{"formula": "Ca2PbS3", "sg": "No. 164", "xc": "r2SCAN+rVV10", "remark": "or more", "maximum directional electron effective mass [m₀]": 50}